Computed values

formula, space group, system, method, remark, "Δρ⊥/ρ0 (orbital, averaged over three axes, Bλ = 100 T·nm) [%]", "Δρ⊥/ρ0 (orbital, averaged over three axes, Bλ = 1000 T·nm) [%]", "longitudinal orbital MR (three-axis average, field × mean free path = 100 T nm) [%]", "longitudinal orbital MR (three-axis average, field × mean free path = 1000 T nm) [%]"
Zr2Sb, "I4/mmm, #139", r2SCAN-optimized geometry, LAK + Boltzmann transport with a constant mean free path, not checked against measurements, 2.2, 59, 1.0, 19